First-principles data

antipolar orthorhombic (Pbca) Hf0.5Zr0.5O2 with Sc on 6.25% of the cation sites and compensating vacancies on 1.56% of the O sites (clamped to the polar phase's (001) plane at 0% biaxial strain, in its own lowest orientation, one quasi-random Hf15Zr15Sc2O63 cell) was studied in HSE06 on r²SCAN+rVV10 geometries (remark: not checked against measurements), where its HOMO offset relative to the polar Pca2_1 film, with levels aligned at the anions equals -0.11 eV and its conduction-band-minimum shift from the polar Pca21 film's value, anion-aligned equals -0.01 eV. polar o-ZrO₂ with 18.8% of the cations replaced by Sm and 4.69% of the O sites left vacant as compensation (no applied stress, random alloy modelled by one Zr₂₆Sm₆O₆₁ SQS, single-domain, axis convention: 1 the longest axis, 3 parallel to P on the fluorite-referenced branch) was studied in HSE (remark: not checked against measurements; the polar phase is strongly distorted), where its C44 equals 66 GPa, its C55 equals 52 GPa and its C66 equals 66 GPa. Randomly placed Mo vacancies in Mo2N [I41/amd] (3.1 per 100 lattice sites, or 5% of the Mo sites, atoms at rest, averaged over directions) was studied in r²SCAN + Kubo-Greenwood on PBEsol geometries (remark: not checked against measurements; the perfect host distorts too; even the perfect host changes shape in PBEsol, so it may not keep this structure), where its electrical resistivity in the T → 0 limit equals 93.1 uOhm cm and its ρ_res/c (c = defect concentration) equals 30 μΩ cm per % of sites. Within scalar-relativistic r²SCAN, an isolated system of one neutral argon atom and one neutral zinc atom (lowest-energy electronic solution found, interaction potential in units of the bare nucleus–nucleus Coulomb energy) (remark: not checked against measurements) is found to have a screening function φ(3 Å) of 4.93e-05, a screening function φ(3.25 Å) of 2.34e-05 and a screening function φ(3.5 Å) of 9.69e-06. Within r²SCAN, a nearest-neighbor Hᵢ–Si_{B} pair in c-BN (most stable geometry for each charge state) (remark: not checked against measurements) is found to have a P_min (q = 0), lowest principal value of the elastic dipole tensor Pij (P > 0 for expansion) of 18.5 eV, a second-largest principal component of the elastic dipole tensor for charge state 0 (positive if the defect expands the lattice) of 26.3 eV and a largest principal value of the elastic dipole tensor in charge state 0 (positive for lattice expansion) of 26.3 eV. Within HSE, Mg on Ga's site in β-Ga2O3 [C2/m] (charge 0, spin 1/2, on the Ga site with 6 O at a mean 2.00 Å, about C1 symmetry, nucleus: Ga with 6 O at 1.93 to 2.09 Å, 2.09 Å from the atom with the most spin) is found to have a ⁶⁹Ga quadrupole coupling constant of 19.8 MHz, an EFG asymmetry (Vxx − Vyy)/Vzz of 0.15, an integrated spin magnetization in the atom's Voronoi volume of -0.006 electrons, a s-orbital spin population in the atom's PAW sphere of -0.003 electrons and a p-projected spin magnetization within the atom's PAW sphere of -0.005 electrons. Al(CH3) adsorbed on Al-terminated Al3Ti(110) was studied in RPBE//rev-vdW-DF2 (remark: the same calculation in rev-vdW-DF2 missed its lab check), where its formation energy w.r.t. Al(s) + CH₄(g) + H₂(g) equals 0.24 eV. B on C's site in 4H-SiC [P63mc] (4H polytype, charge 0, spin 1/2, on the quasi-cubic site of C, about C1 symmetry, nucleus: C with 4 Si at 1.87 to 1.89 Å, 3.07 Å from the atom with the most spin) was studied in HSE, where its ¹³C hyperfine A-tensor eigenvalue closest to zero equals 0.21 MHz, its intermediate-magnitude principal value of the ¹³C hyperfine tensor equals 0.66 MHz, its A(¹³C) principal value (largest in magnitude) equals 8.54 MHz and its core spin-polarisation contribution to the ¹³C Fermi contact term equals -2.98 MHz. Within HSE, Se on O's site in α-Al2O3 [R-3c] (net spin 1 μB at charge +1 and 0 μB at charge 0) (remark: one charge is never the lowest (negative U); such energies were too low in their lab check) is found to have a vertical optical emission energy, conduction band to defect, charge +1 before capture of 4.55 eV, a vertical optical transition energy for electron ionization at q = 0 of 6.90 eV, a vertical PL energy, valence band hole captured by the defect at q = 0 of 1.21 eV and a vertical photoionization energy for hole emission from charge state +1 of 3.57 eV. the reaction CH2CHCH2* + O* → CH2CHCH* + OH* on Mo(110) was studied in harmonic transition-state theory on rev-vdW-DF2 (remark: this method missed its lab check on barriers), where its log10 of the forward reaction rate per site in s⁻¹ at unit coverages and 200 °C equals -0.3, its log10 of the forward reaction rate per site in s⁻¹ at unit coverages and 300 °C equals 2.0, its log10 of the forward reaction rate per site in s⁻¹ at unit coverages and 400 °C equals 3.7 and its log10(k_rev/s⁻¹) at 300 °C, per site at unit coverages equals 8.5. Within HSE, O vacancy near the amorphous HfO₂/amorphous InGaZnO₄ interface (d = 1.8 Å from interface 2 into a-HfO₂, local coordination 3 × Hf, EF = EV (a-InGaZnO₄), μ ref. O₂ molecule) (remark: one site in one model; the carrier is trapped on other atoms nearby; not converged with the cell's size; not checked against measurements) is found to have a formation energy (q = 0) of 4.70 eV. Within rev-vdW-DF2, an ordered monolayer of the phosphonic acid C8H19O3P (R-PO(OH)2 → RPO3H* + ½ H2, R = octyl) on bare Ag(111) (remark: not checked against measurements; a small difference, which magnifies errors) is found to have a grafting energy per additional molecule between grafting densities of 3.47 and 3.97 nm⁻² (negative = favourable) of -2.1 eV and a grafting energy per additional molecule between grafting densities of 3.97 and 4.63 nm⁻² (negative = favourable) of -1.1 eV.